First-principles data

compound & symmetry & method & product of resistivity and electron mean free path along the least favourable axis [×10⁻¹⁶ Ω m²] \\
\hline
MgNi2Ti & P4/mmm & r²SCAN & 8.57 \\